Calculated properties

r2SCAN+rVV10//rev-vdW-DF2 predicts that a CH3COCHCOCH3 adsorbate layer on the molybdenum (321) surface (1.11 nm² cell, acac: acetylacetonate) (remark: not checked against measurements; at best metastable in rev-vdW-DF2; a forced packing, past saturation) has a mean formation energy per adsorbate (5.4 per nm², against CH4(g), H2O(g) and H2(g)) of 4.58 eV.